DFT results

Crystal & Symmetry & Case & Theory & Result \\
\hline
cadmium thiogallate(100) surface & I-4, no. 82 & - & HSE06, with the vacuum from r2SCAN+rVV10 & ionization energy (HSE06) 7.85 eV; electron affinity χ of the lowest-energy surface calculated with HSE06 4.41 eV \\
LiIn(IO$_{3}$)$_{4}$(001) surface & P-1, no. 2 & - & HSE06, with the vacuum from r2SCAN+rVV10 & ionization energy (HSE06) 7.73 eV; electron affinity χ of the lowest-energy surface calculated with HSE06 2.93 eV \\
CuAlSiTe$_{4}$(001) surface & I-4, no. 82 & against: TiO2 & HSE06, with the vacuum from r2SCAN+rVV10 & ionization energy (HSE06) 4.92 eV; E$_{vac}$ − E$_{C}$ (HSE06) 3.82 eV \\
Ba2ScO3I & P4/nmm & (100) surface, atoms: as cut & HSE06, with the vacuum from r2SCAN+rVV10 & ionization energy (HSE06) 4.86 eV; E$_{vac}$ − E$_{C}$ (HSE06) 0.53 eV \\
PbZn$_{2}$TiO$_{6}$(10-14) surface & R3, no. 146 & - & HSE06, with the vacuum from r2SCAN+rVV10 & ionization energy (HSE06) 8.08 eV; E$_{vac}$ − E$_{C}$ (HSE06) 5.47 eV \\
TlCuO(010) surface & C2/m, no. 12 & - & HSE06, with the vacuum from r2SCAN+rVV10 & ionization energy (HSE06) 3.67 eV; electron affinity χ of the lowest-energy surface calculated with HSE06 2.95 eV \\
NbReO$_{6}$(100) surface & C2, no. 5 & - & HSE06, with the vacuum from r2SCAN+rVV10 & ionization energy (HSE06) 9.14 eV; E$_{vac}$ − E$_{C}$ (HSE06) 6.44 eV \\
Tl$_{2}$Cu$_{2}$GeS$_{4}$(100) surface & Ccce, no. 68 & - & HSE06, with the vacuum from r2SCAN+rVV10 & ionization energy (HSE06) 4.21 eV; electron affinity χ of the lowest-energy surface calculated with HSE06 2.67 eV \\
cesium lithium tungstate(110) surface & F-43m, no. 216 & against: GaAs & HSE06, with the vacuum from r2SCAN+rVV10 & ionization energy (HSE06) 8.31 eV; E$_{vac}$ − E$_{C}$ (HSE06) 2.38 eV \\
TlScSe$_{2}$(0001) surface & R-3m, no. 166 & - & HSE06, with the vacuum from r2SCAN+rVV10 & ionization energy (HSE06) 3.37 eV; electron affinity χ of the lowest-energy surface calculated with HSE06 2.47 eV \\
Li$_{5}$TcO$_{6}$(11-1) surface & C2/m, no. 12 & - & HSE06, with the vacuum from r2SCAN+rVV10 & ionization energy (HSE06) 7.10 eV; electron affinity χ of the lowest-energy surface calculated with HSE06 4.52 eV \\
chalcopyrite copper gallium sulfide(110) surface & - & - & HSE06, with the vacuum from r2SCAN+rVV10 & ionization energy (HSE06) 6.02 eV; electron affinity χ of the lowest-energy surface calculated with HSE06 3.68 eV \\